formula & space group & case & method & remark & energy relative to the I4/mmm structure [meV/atom] \\
\hline
intermetallic Ta3Mo4 & R3m, no. 160 & - & r2SCAN-L & doubtful: it includes the strain energy of another functional's geometry & 56.72 \\
GaSe & F-43m & - & DFT (LDA) & doubtful: it includes the strain energy of another functional's geometry & 261.3 \\
intermetallic La3Au2 & P4/mbm, no. 127 & - & WC & doubtful: it includes the strain energy of another functional's geometry & -39.69 \\
intermetallic Pt2CuZn & Fm-3m, no. 225 & - & DFT (LDA) & doubtful: it includes the strain energy of another functional's geometry & 3.56 \\
CaC2-III & C2/m & - & DFT (PBEsol) & - & -5.34 \\
intermetallic Mg2ZrCu & P4/mmm, no. 123 & - & HSE12s & doubtful: it includes the strain energy of another functional's geometry & 62.30 \\
HgF (mercury fluoride) & P6_3mc, no. 186 & - & r2SCAN+D4 & doubtful: it includes the strain energy of another functional's geometry & 351.3 \\
Ge2Si & I4/mmm & started as MoSi2 type & RPA@r2SCAN & - & 30.32 \\
Rh2Al3 & P-3m1 & - & RPA@r2SCAN & - & 55.23 \\
CaNi2Sb2 (calcium nickel antimonide) & P4/nmm, no. 129 & - & WC & doubtful: it includes the strain energy of another functional's geometry & -33.44 \\
rock-salt SnSe & - & - & RPA@r2SCAN & doubtful: it includes the strain energy of another functional's geometry & -27.37 \\
NbNi3 & R-3m & - & LAK & doubtful: it includes the strain energy of another functional's geometry & 33.36 \\